Computed values

Formula & Case & Functional & Remark & ω$_{harm}$ [cm^-1] \\
\hline
hydroxylated α-cristobalite SiO$_{2}$(101) (single silanols, 4.9 OH/nm²) & band of the Si-O stretch of OH bonded to Si (one mode per cell) at the reacting site after the step O-HfCl(OH)2* + H2O → O-Hf(OH)3* + HCl (earlier: HfCl4 binds at O-H and loses Cl as HCl, then H2O replaces the grafted group's Cl with OH, releasing HCl (twice)), 1.6 nm² cell & rev-vdW-DF2 & such values missed their lab check in r2SCAN+rVV10; the product may have lower forms & 925 \\